First-principles data

Crystal & Space group & System & Functional & E_hull after complete H extraction [meV per atom] \\
\hline
La2Al3SiH2 & Imm2 & element: H & DFT-r2SCAN & 5 \\